Q: What does HSE06 hybrid DFT give for a Si–Mg defect pair (Si(N)–Mg(Si)) in beta-silicon nitride (charge 0, spin 1/2, on the N site with 3 Si at a mean 1.73 Å, about Cs symmetry, nucleus: Si with 3 N at 1.75 to 1.76 Å, with the most spin)?
A: The net spin on the atom (in its Voronoi cell) is 0.274 electrons, the net s spin on the atom (in its PAW sphere) is 0.068 electrons, the net p spin on the atom (in its PAW sphere) is 0.094 electrons and the net d spin on the atom (in its PAW sphere) is 0.008 electrons.

Task: estimate the ωB97X-D3(BJ) result for gaseous NiF(iPr-amd)⁻ (doublet, anion of: (N,N'-diisopropylacetamidinato)fluoronickel).
Answer: Ni-F distance 1.863 Å, shortest Ni-N distance (center to ligand) 2.079 Å, longest Ni-N distance (center to ligand) 2.098 Å, smallest F-Ni-N angle 146 degrees, largest F-Ni-N angle 150 degrees and N-Ni-N angle 64 degrees

Task: estimate the HSE06 on r2SCAN+rVV10 geometries result for polar orthorhombic (Pca21) ZrO2 with In on 6.25% of the cation sites and compensating vacancies on 1.56% of the O sites (clamped to the polar phase's (001) plane at -2% biaxial strain, in its own lowest orientation, one quasi-random Zr30In2O63 cell) (remark: not checked against measurements).
Answer: highest filled level relative to the polar Pca21 film's (aligned at the anions) -0.06 eV and lowest empty level relative to the polar Pca21 film's (aligned at the anions) -0.06 eV

Q: What does r2SCAN meta-GGA give for Ru substituting for Sc at the coincidence interface of Al3Sc(111) with Ru(0001) (substituting on the most open Sc site, one solute atom per 0.87 nm², matched at 3:13 surface cells, rotated by 16.1°, Ru strained by 2.7% and 2.7%) (remark: not checked against measurements; an idealized interface, with no sites tried inside the Ru)?
A: The segregation energy from a substitutional site in bulk Al3Sc (negative if bound) is -0.34 eV.